Computed values

crystal, symmetry, theory, computed widest gap near the Fermi level [eV], computed gap between filled and empty levels [eV]
HgZn5Te6, "R3, rhombohedral", DSH, 2.102, 2.102